First-principles data

With r2SCAN, we obtain for Pt6SnSb (space group Fm-3m) an atomic volume of 16 Å³ per atom.
Calculations on BiSbSTeSe (space group Cm) with GAM (remark: doubtful: it includes the strain energy of another functional's geometry) yield a mixing energy relative to BiSbSTe2 and BiSbSSe2 in the Cm structure of -15.20 meV atom⁻¹.
With r2SCAN, we obtain for CdCu2GeSe2S2 (space group P1) a lowest q = 0 optical phonon frequency ν_opt (minus sign if imaginary) of 59.26 cm⁻¹.
Calculations on AlLiNaKH6 (space group F-43m) with PBEsol yield a B0 of 34 GPa.
Calculations on Zn2Mg2SeS3 (space group C2) with LDA (remark: doubtful: it includes the strain energy of another functional's geometry) yield a mixing energy relative to MgZnSe2 and MgZnS2 in the I-42d structure of 4.205 meV atom⁻¹.
With DSH, we obtain for Al2InN3 (space group P3m1) (at 3 gigapascals) a calculated lowest direct bandgap of 2.735 eV.
Calculations on CoTeI (space group Pmmn) with LDA yield a lowest q = 0 optical phonon frequency ν_opt (minus sign if imaginary) of 55.79 cm⁻¹.
With PBEsol+D3, we obtain for HgLiCsSe2 (space group I-4m2) a conduction-band effective mass of 0.13 m0.
Calculations on CuPd2Ti (space group I4/mmm) (with the lattice vectors of HfPd2Cu) with WC yield an average DOS within approximately ±0.2 eV of the Fermi level of 0.526 states/eV per atom and a Fermi velocity averaged over the Fermi surface of 3.798 10⁵ m/s.
Calculations on AuAgRh2Hf8 (space group I4/mmm) (under biaxial strain of -1% in the (110) plane) with r2SCAN+SOC yield a calculated band gap of 0.0 eV.
Calculations on InTi2Hf3 (space group Cmmm) (at 3 gigapascals) with PET-MAD-S 1.6 (machine-learned potential) yield a lowest q = 0 optical phonon frequency ν_opt (minus sign if imaginary) of 102.9 cm⁻¹.
Calculations on Nb4V2CN (space group P-3m1) with r2SCAN yield an atomic volume of 14 Å³ per atom.
With PBEsol, we obtain for GaBPSb (space group I212121) an atomic volume of 19 Å³ per atom.
Calculations on AuAgCo2Ca2Ge4 (space group C222) with r2SCAN (remark: not the ground state; doubtful) yield a polycrystalline shear wave velocity of 2.487 km s⁻¹ and a θD from the mean sound velocity of 311.4 K.
With PBEsol, we obtain for SnMgAg (space group I4mm) (with the lattice vectors of AgInSn) an average DOS within approximately ±0.2 eV of the Fermi level of 0.395 states/eV per atom, a direction-averaged Drude plasma frequency of 7.813 eV, an ωp (basal plane) of 8.114 eV, a c-axis Drude plasma frequency of 7.171 eV, an orientationally averaged ρλ figure of merit of 9.644 10⁻¹⁶ Ω m² and a (ρλ)_ab of 9.268 10⁻¹⁶ Ω m².
Calculations on Y2Se2Te (space group Immm) with GAM yield a formation energy per atom of -1.3 eV atom⁻¹.
With PET-OMat-S (machine-learned potential), we obtain for VLa2ZnO6 (space group R-3) (remark: without LO-TO splitting) a top zone-centre optical mode of 663 cm⁻¹.
Calculations on Hf4Si2CN (space group P-3m1) with PET-MAD-S 1.6 (machine-learned potential) yield a formation energy per atom of -1.0 eV atom⁻¹.
Calculations on Cd4SnSe5 (space group I4/mmm) (+2% uniaxial strain along [110]) with PBEsol yield an average DOS within approximately ±0.2 eV of the Fermi level of 0.181 states/eV per atom, a strain energy per atom of 2.325 meV atom⁻¹ and a longitudinal stress in uniaxial tension (+) or compression (−) of 1.709 GPa.
Calculations on Zn3CdMg2O6 (space group P3m1) with PBEsol yield a formation energy per atom of -1.8 eV atom⁻¹.
Calculations on Mn4CN (space group Fdd2) with PET-OMat-S (machine-learned potential) yield a polycrystalline shear wave velocity of 3.639 km s⁻¹ and a θD from the mean sound velocity of 560.8 K.
Calculations on AlNiCrTi (space group F-43m) with AM05 yield an average DOS within approximately ±0.2 eV of the Fermi level of 1.476 states/eV per atom, a Fermi velocity averaged over the Fermi surface of 1.270 10⁵ m/s, a spin polarization near the Fermi level of -77.93 % and a largest atomic spin magnetic moment of 1.001 μ_B.
With PET-OMAD-S (machine-learned potential), we obtain for CaHOBr (space group P63mc) a lowest q = 0 optical phonon frequency ν_opt (minus sign if imaginary) of 44.88 cm⁻¹.
Calculations on Be2Hg2CdTe5 (space group R3m) with r2SCAN yield an atomic volume of 30 Å³ per atom.